We ran r²SCANh on SrZn(CN2)2 (space group Ccce) and found that its optical permittivity ε_opt is 3.61, its lowest optical phonon frequency at Γ is 75 cm^-1 and its maximum phonon frequency ω_max at Γ (with NAC) is 2261 cm^-1.

We ran r2SCAN on Na9Sr(CN2)5(N3) (space group P4/mmm) and found that its optical permittivity ε_opt is 2.80, its frequency of the lowest-lying optical mode is -112 cm^-1 and its maximum phonon frequency ω_max at Γ (with NAC) is 2179 cm^-1.

We ran PBE0 on rhombohedral TaSc2RbO6 (space group #148) and found that its optical permittivity ε_opt is 2.97, its lowest optical phonon frequency at Γ is 44 cm^-1 and its maximum phonon frequency ω_max at Γ (with NAC) is 723 cm^-1.

We ran r2SCAN on monoclinic Be2AcSmO5 (space group #5) and found that its optical permittivity ε_opt is 4.04, its lowest optical phonon frequency at Γ is 55 cm^-1, its maximum phonon frequency ω_max at Γ (with NAC) is 926 cm^-1 and its mean polar phonon frequency is 76 cm^-1.